{"formula": "a-InGaZnO₄ model prepared by cooling at 3 K/ps", "case": "Ga atom (neighbours O at 1.82, 1.84 and 1.88 Å; H at 1.63 Å; nearest metal In at 2.89 Å; 1.63 Å from the defect) at interstitial H (charge -1; as H on metal; nearest metals Ga at 1.6 Å, In at 2.1 Å, Zn at 2.6 Å, Zn at 3.2 Å and Zn at 3.3 Å)", "xc": "r2SCAN", "remark": "such values missed their lab check; a learned potential made the glass; usually not the lowest form at this charge; includes a lasting rearrangement of the glass", "⁷¹Ga quadrupole coupling constant (C_Q) [MHz]": 12.1, "asymmetry parameter η of the electric field gradient tensor": 0.82}